Calculated properties

Y-doped layered hexagonal GaN (33.3% of cation sites, layers held flat), εxx = εyy = -3% referred to the wurtzite phase's (0001) plane, one SQS realization, Ga₃₂Y₁₆N₄₈
functional: HSE06 on r²SCAN+rVV10 geometries
remark: not checked against measurements
VBM relative to the wurtzite film's VBM (anion-aligned): 0.35 eV
E_CBM − E_CBM(wurtzite film), aligned at the anions: -0.43 eV

Sc-doped layered hexagonal GaN (33.3% of cation sites, layers held flat), εxx = εyy = +2% referred to the wurtzite phase's (0001) plane, one SQS realization, Ga₃₂Sc₁₆N₄₈
functional: HSE06 on r²SCAN+rVV10 geometries
remark: not checked against measurements
VBM relative to the wurtzite film's VBM (anion-aligned): 0.69 eV
E_CBM − E_CBM(wurtzite film), aligned at the anions: 0.32 eV